Crystal, Case, Method, Remark, "Core-level O 1s binding energy (from the vacuum level of the adsorbate-free surface, calibrated to one measured line) [eV]", Core-level O 1s binding-energy shift (relative to the substrate's own line) [eV]
α-cristobalite SiO₂(101) surface with 4.9 single silanol groups per nm², "surface O atom (bonded to Si, and to Mo of the adsorbate; 0.3 Å below the adsorbate-free surface's top heavy atom) beside the adsorbed product of the step O-MoCl4* + iPrOH → O-MoCl3(OiPr)* + HCl (earlier: MoCl5 binds at O-H and loses Cl as HCl), adsorption density 0.61 nm⁻²", PBEsol ΔSCF on r2SCAN+rVV10 geometries, "its lab check passed, but had no case like this; the product may have lower forms", 537.28, -0.66